Calculated properties

| Formula | Space group | Method | Remark | Energy of mixing from MgCrO4 and NiCrO4 in the Cmcm structure [meV/atom] |
|---|---|---|---|---|
| MgNiCr<sub>2</sub>O<sub>8</sub> | C2/m, No. 12 | PBE+U | doubtful: it includes the strain energy of another functional's geometry | -0.120 |